First-principles data

- Hg$_{3}$ZnS$_{3}$Te (#160): DFT-r2SCAN (remark: without LO-TO splitting) highest Γ-point phonon frequency 277 cm-1
- Hf$_{3}$Sb (#221): rev-vdW-DF2 atomic volume 21.1 Å^3/atom